First-principles data

compound & symmetry & system & functional & remark & result \\
\hline
InGaZnO4 & P2/m, No. 10 & fluorine-silicon pair (F_{i}–Si_{Ga}), ordered cation arrangement, net magnetization 1 μB (q = +1), 0 μB (q = 0), local-minimum rather than ground-state structure for q = 0 & DD-r2SCAN & the same atoms are lower as another defect & donor level (+/0) above Ev 1.34 eV; donor level (+/0) below Ec 2.74 eV \\
Si-Si bond oxidation step with ClO⁻(aq) for SiH2-Si on a (100)-like edge of a ten-atom cage cluster cut from bulk Si and terminated with H & - & stepwise oxidation mechanism, 3 additional explicit waters, etchant concentration 1 mol/L & ωB97M-V/C-PCM//B3LYP-D4 & this method missed its lab check; the change with temperature is unreliable; only the oxidant's O transfer was searched, and its Cl transfer may be much faster & common logarithm of the transition-state theory (TST) rate per bond per second in 1 molar etchant at 80 °C 2.7 \\
TiSi2 & Cmcm, No. 63 & C49 (a < c < b), tension along [010] with the remaining stresses relaxed & DFT-r2SCAN & - & lateral strain ε_lat parallel to [100] at 1% axial extension -0.2 %; lateral strain ε_lat parallel to [100] at 2.5% axial extension -0.4 %; lateral strain ε_lat parallel to [100] at 5% axial extension -0.8 %; lateral strain ε_lat parallel to [100] at 7.5% axial extension -1.2 %; lateral strain ε_lat parallel to [100] at 10% axial extension -1.7 %; lateral strain ε_lat parallel to [100] at 12.5% axial extension -2.0 % \\
SiO2/Si3N4 & - & Si atom (bonded to 4 O at 1.58 to 1.80 Å; 2.7 Å from the defect's centre; 3.3 Å into the amorphous SiO2 from the interface) at an O vacancy (charge +2; 5.2 Å into the amorphous SiO2 from the interface) in a stack & DFT-HSE06 & one small model of the interface & IAO partial charge on Si in the ground state 1.83 e \\
isolated Ag adatom on Cu(110) under 1.5% biaxial compressive strain & - & - & transition-state theory on PBEsol with r2SCAN+rVV10's prefactor & not checked against measurements; the prefactor is assumed, and may be tenfold off & rate constant kex(25 °C) per path for exchange with a surface atom 440000 s⁻¹; rate constant kex(100 °C) per path for exchange with a surface atom 9.3e+06 s⁻¹; rate constant kex(250 °C) per path for exchange with a surface atom 3e+08 s⁻¹; rate constant kex(400 °C) per path for exchange with a surface atom 2.1e+09 s⁻¹ \\
the gas-phase protolysis Zr(NH2)Cl3 + NH3 → Zr(NH2)2Cl2 + HCl & - & - & transition-state theory with Eckart tunneling on CCSD(T)//ωB97X-D3(BJ) & the same calculation in ωB97M-V missed its lab check on rates; a lower saddle may exist; its basis overbinds saddles with such heavy atoms, so the barrier is probably too low & decadic logarithm of the reaction rate constant in cm³ per molecule per second at 100 °C in the high-pressure limit -25.3; decadic logarithm of the reaction rate constant in cm³ per molecule per second at 200 °C in the high-pressure limit -22.8; decadic logarithm of the reaction rate constant in cm³ per molecule per second at 300 °C in the high-pressure limit -21.2; decadic logarithm of the reaction rate constant in cm³ per molecule per second at 400 °C in the high-pressure limit -20.0 \\
Ti2N & P42/mnm & Nb on Ti's site & PBEsol on r2SCAN geometries & not checked against measurements & heat of solution of niobium (references: bulk Nb and bulk Ti) 0.68 eV \\
MgZnO2 & Pmc21, No. 26 & zirconium at the zinc position (ZrZn), ordered alloy, under the most favorable growth conditions for the defect, Δμ_Zr = -4.68 eV and Δμ_Zn = 0 eV relative to the elemental phases & r2SCAN with HSE06 band edges & the host itself is unstable; the chemical potentials are unsure; an unsure finite-size correction; not checked against measurements & formation energy E_f of the defect with charge +2 for a Fermi level at the top of the valence band -4.13 eV; formation energy for EF in the middle of the band gap -0.27 eV \\